Computed values

1. Cd2HgSeTe2 [Imm2], (010) surface, 4.6 Å film: DFT-PBE E_surf 0.13 J/m^2